PtIn5 (space group Fmmm, No. 69), Zn-for-In substitution (site 2 of 3), 1-in-20 replacement | BLYP (remark: doubtful: it includes the strain energy of another functional's geometry) | ΔE_sub: 0.01 eV